Simulation summary

Calculations on the gas-phase dissociative ionization e⁻ + Te(SMe)2 → Te(SMe) + SMe⁺ + 2 e⁻ with r²SCAN-D4//ωB97X-D3(BJ) (remark: not checked against measurements) yield a thermochemical threshold at 0 K of 11.11 eV.

Calculations on the gas-phase dissociative ionization e⁻ + AlMe(nPr) → Al(nPr) + CH3⁺ + 2 e⁻ with r²SCAN-D4//ωB97X-D3(BJ) (remark: not checked against measurements) yield a thermochemical threshold at 0 K of 12.20 eV.

Calculations on the gas-phase reaction Mo2O2Cl8 → 2 MoOCl4 with PBE0-D3(BJ) (remark: not checked against measurements) yield a ΔH<sub>diss</sub> at 298 K of 37.3 kJ/mol and a ΔS<sub>rxn</sub> (298 K, 1 bar) of 175 J/(mol K).

Calculations on an O atom (bonded to 2 Si at 1.61 to 1.62 Å with an angle of 161°; 2.6 Å from the defect's centre; 1.2 Å into the amorphous Si4O5N2 from the interface) at interstitial O (charge 0; 0.9 Å into the Si from the interface) in a stack of (001)Si/Si<sub>4</sub>O<sub>5</sub>N<sub>2</sub> structure with PBEsol ΔSCF on HSE06 geometries (remark: atoms' shifts narrowly missed their lab check; one small model of the interface) yield an O 1s core-level shift relative to the same atom in the defect-free structure of 0.11 eV, a contribution of initial-state effects to the oxygen 1s XPS shift compared with the same atom without the defect of -0.13 eV and an O 1s chemical shift due to final-state effects, relative to the same atom in the defect-free system of 0.24 eV.

With PBEsol, we obtain for sphalerite-structure Al<sub>0.75</sub>Sc<sub>0.25</sub>N:(Ca,Zr) with 2.08 at.% Ca and 2.08 at.% Zr relative to all cations (stress-free, one quasi-random Al34Sc12ZrCaN48 cell) (remark: not checked against measurements) an a-axis lattice parameter of 4.524 angstrom.

With RPBE//rev-vdW-DF2, we obtain for C–H bond scission of adsorbed CH to C* and H* on Ru(10-15) (remark: not checked against measurements) a surface reaction energy ΔE, each adsorbate in its own cell of 0.01 eV.

With LAK on r²SCAN geometries, we obtain for a Ga atom (neighbours O at 1.84, 1.86 and 1.86 Å; nearest metal Zn at 3.02 Å; 1.82 Å from the defect) with the most spin in its sphere at an O vacancy (charge +1; the missing O was bonded to 1 In, 1 Ga and 2 Zn; nearest metals Ga at 1.8 Å, Zn at 2.2 Å, Zn at 2.3 Å, In at 2.5 Å and Zn at 3.5 Å) in amorphous multicomponent oxide with In, Ga and Zn cations in a mole ratio of 2:1:3 (remark: not checked against measurements; a learned potential made the glass; the isotropic part lacks core polarization; this form is never the stable one in HSE06) a ⁶⁹Ga Fermi-contact hyperfine constant of 1477 MHz, a smallest-magnitude principal value of the ⁶⁹Ga hyperfine tensor of 1409 MHz, a principal ⁶⁹Ga hyperfine coupling constant of intermediate magnitude of 1412 MHz and a largest-magnitude ⁶⁹Ga A-tensor principal component of 1609 MHz.

Calculations on Fe<sub>Ga</sub>–V<sub>Ga</sub> in α-gallium nitride (charge -2, spin 3, about C1 symmetry, nucleus: Ga with 4 N at 1.86 to 1.98 Å, 3.13 Å from the atom with the most spin, mean of 2 alike) with PBEsol on HSE06 geometries (remark: not a gapped ground state in this method) yield a ⁶⁹Ga quadrupole coupling constant of -21.9 MHz and a Voronoi atomic spin population ρ of 0.030 electrons.

Calculations on the reaction AsH3(g) + Cl* → AsH2* + HCl(g) (exchange with a surface group; the two bonds swap partners) at a surface Si atom on (001)-oriented silicon with a chemisorbed chlorine adlayer (2×1 reconstruction) (2.36 nm² cell) with HSE06-D3(BJ)//r²SCAN+rVV10 (remark: not checked against measurements; includes a rearrangement after desorption) yield an overall E<sub>a</sub> (max. rise from any state to a later state, incl. desorption) of 1.02 eV.

With ωB97X-D3(BJ), we obtain for gaseous MoBr4⁺ (doublet, cation of: molybdenum tetrabromide) a ZPE of 0.112 eV, a lowest harmonic vibrational wavenumber of 31 cm-1 and a highest harmonic frequency of 402 cm-1.

With r2SCAN, we obtain for an O atom (bonded to 4 In; 2.92 Å from the defect) at interstitial H (charge +1; as a hydroxyl; nearest metals In at 2.6 Å, In at 2.6 Å, In at 2.8 Å, In at 2.9 Å and In at 3.1 Å) in amorphous In-Ga-Zn oxide (In:Ga:Zn = 3:1:1) (remark: such values missed their lab check; a learned potential made the glass) a ¹⁷O quadrupolar coupling constant C_Q of 0.99 MHz and an electric field gradient asymmetry parameter of 0.40.

With RPBE ΔSCF on r²SCAN+rVV10 geometries, we obtain for a surface Ti atom (bonded to 5 N, and to F of the adsorbate; 0.1 Å below the adsorbate-free surface's top heavy atom; one of 2 alike) beside reacted octafluorocyclobutane (split into C4F6 (on Ti) and 2 × F (on Ti)) on bare TiN(100) surface (coverage 0.86 per nm²) (remark: its lab check passed, but had no case like this; its calibration, in a metal, may not carry over; other products may be lower) a Ti 2p3/2 core-level binding energy (CLBE, Fermi-level reference, aligned to one measured peak) of 454.85 eV.

Calculations on Sc adsorbed on free-standing single-layer 2H-WS<sub>2</sub> with r²SCAN+rVV10 (remark: such values missed their lab check) yield a (+2/+1) double donor level above the valence band of 0.07 eV, a (+2/+1) double donor level below the conduction band of 1.90 eV, a (+2/+1) charge transition level relative to the vacuum level of -5.88 eV, a (+1/0) donor level above the valence band of 1.38 eV, a (+1/0) donor level below the conduction band of 0.60 eV and a (+1/0) charge transition level relative to the vacuum level of -4.58 eV.

With r2SCAN, we obtain for S<sub>O</sub>–H<sub>i</sub> in m-hafnium oxide (charge +1, at a 3-fold site of O, C1 symmetry, local vibrational mode: the 2nd highest of 2, a bend or wag of H across its bond to O) a harm. freq. of 907 cm-1 and a harmonic LVM frequency with one ¹⁶O located 0.97 Å from the defect H replaced by ¹⁸O of 904 cm-1.

With transition-state theory on r²SCAN+rVV10, we obtain for the reaction Hf(NMe2)4 → Hf(NMe2)3* + NMe2* (Hf(NMe2)4 = tetrakis(dimethylamido)hafnium) at a full inhibitor layer of acetylacetone (enol) (bound by Hacac → C5H7O2* + ½ H2; 2.7 per nm²) on bare W(110) (1.48 nm² cell, gas at 10 Pa) (remark: not checked against measurements; an unconfirmed saddle; the inhibitors move aside, over an unknown barrier; the product can fall back, so it assumes a further step that takes 1 s; with estimated vibrations) a common logarithm of the net per-site reaction rate in s⁻¹ at 150 °C, competition from other reactions ignored of -21.2, a common logarithm of the net per-site reaction rate in s⁻¹ at 250 °C, competition from other reactions ignored of -18.6 and a common logarithm of the net per-site reaction rate in s⁻¹ at 350 °C, competition from other reactions ignored of -18.3.

Calculations on Ni3 adsorbed on single-layer 1T-HfS<sub>2</sub> (lowest form found, unreacted with the surface) with PBEsol (remark: the same calculation in r2SCAN+rVV10 missed its lab check; a cluster changed between flat and heaped in this method) yield a per-atom dissociation energy of the supported cluster into isolated adatoms of -0.37 eV, an E<sub>detach</sub> (one atom to an isolated adatom) of -0.18 eV, a formation energy per atom with respect to bulk metal of 0.58 eV and an E<sub>b</sub>/n relative to isolated gas-phase atoms (positive = bound) of 4.88 eV.

Calculations on gas-phase dissociative attachment (e + ZnH(NH<sub>2</sub>) → NH<sub>2</sub>⁻ + ZnH) with B2GP-PLYP-D3(BJ)//ωB97X-D3(BJ) (remark: not checked against measurements) yield a thermochemical threshold at 0 K of 2.96 eV.

With transition-state theory on ωB97M-V//PBE0-D3(BJ), we obtain for the gas-phase reaction GeH3(iPr) → GeH2 + C3H8 (remark: not checked against measurements) a log10(k∞/s⁻¹) at 200 °C of -14.4, a log10(k∞/s⁻¹) at 300 °C of -9.5 and a log10(k∞/s⁻¹) at 400 °C of -6.0.

With ωB97M-V/SMD//B3LYP-D4, we obtain for oxidation by aqueous HO<sub>2</sub>⁻ of the Ge–Ge bond in germanium modeled as a GeF<sub>3</sub>–GeH<sub>3</sub> cluster (3 further explicit waters, etchant at 1 mol/L, multistep oxidation) (remark: this method missed its lab check) an electronic complexation energy (reactant complex minus separated reactants) of -24.6 kJ/mol, a ΔE<sub>elec</sub> of the first intermediate (adduct) vs. separated reactants of -108.7 kJ/mol, an electronic energy at the second saddle point (forming Ge···O bond) with the separated reactants taken as zero of -90.6 kJ/mol, an electronic energy ΔE of intermediate 2 (adduct) referenced to the free reactants of -98.3 kJ/mol, an electronic energy of the third transition state relative to the separated reactants (Ge-O breaks and 2 H transfers) of -52.3 kJ/mol and an electronic energy of INT3 (adduct) relative to the separated reactants of -123.5 kJ/mol.

With transition-state theory on HSE06-D3(BJ)//r²SCAN+rVV10, we obtain for the reaction O-Ti(NMe2)3* + H2O → O-Ti(NMe2)2(OH)* + HNMe2 (co-reactant's ligand exchange; following O-H* + Ti(NMe2)4 → O-Ti(NMe2)3* + HNMe2; the grafted Ti is bonded to two O of the surface) on amorphous InGaZnO<sub>4</sub> with 6.9 OH/nm² (1.16 nm² cell) (remark: r2SCAN+rVV10 missed its lab check on barriers; a higher saddle may lie on the way; one patch of a glass that a learned potential made; the products lie above the transition state) a lg(k/s⁻¹), adsorbed state → TS, at 400 °C of 6.4.

Calculations on a Zn atom (in CH3Zn; bonded to C, and to 2 Si and 2 Ni of the surface) of reacted ZnMe2 (split into CH3Zn (on Ni and Si) and CH3 (on Si)) on bare Pnma-NiSi(010) (shortest cell edge along b) (coverage 0.89 per nm²) with PBEsol ΔSCF on r²SCAN+rVV10 geometries (remark: its lab check passed, but had no case like this; the thin slab distorts; the surface is metastable, as it has a lower form; its calibration, in a metal, may not carry over; other products may be lower) yield a Zn 2p3/2 core-level binding energy (CLBE, Fermi-level reference, aligned to one measured peak) of 1021.29 eV.

With transition-state theory on HSE06-D3(BJ)//r²SCAN+rVV10, we obtain for the reaction O-H* + Ru(EtCp)2 → O-Ru(EtCp)* + EtCpH (Ru(EtCp)2 = bis(ethylcyclopentadienyl)ruthenium) at a full inhibitor layer of butylphosphonic acid (bound by BuPO3H2 + OH* → PC4H10O3* + H2O; 4.5 per nm²), less one molecule per cell, on hydroxylated m-ZrO<sub>2</sub>(-111) with 4.5 bridging OH/nm² (1.33 nm² cell, gas at 10 Pa) (remark: not checked against measurements; from a constrained structure, not a true saddle; the final products' energy is unknown; the reference layer relaxed to a lower form; with estimated vibrations) a common logarithm of the net per-site reaction rate in s⁻¹ at 150 °C, competition from other reactions ignored of -57.7, a common logarithm of the net per-site reaction rate in s⁻¹ at 250 °C, competition from other reactions ignored of -47.1 and a common logarithm of the net per-site reaction rate in s⁻¹ at 350 °C, competition from other reactions ignored of -39.8.

Calculations on TiO<sub>2</sub>:Mg (rutile, 1 Mg_Ti + 1 V_O in 8 f.u.) (lowest arrangement found, (001) film at -2% biaxial strain, space group Cm) with r²SCAN+rVV10 (remark: not checked against measurements) yield an O-projected weight of the valence band edge of 0.98, a fraction of Ti character at the bottom of the conduction band of 0.93 and a fraction of O character at the bottom of the conduction band of 0.07.

With ωB97M-V//ωB97X-D3(BJ), we obtain for gaseous MgH(OiPr) (name: hydrido(isopropoxo)magnesium) (remark: not checked against measurements) a VIE of 9.33 eV, an ionization energy (adiabatic) of 8.81 eV, an adiabatic electron affinity (EA_a) of 0.12 eV and an anion VDE of 0.70 eV.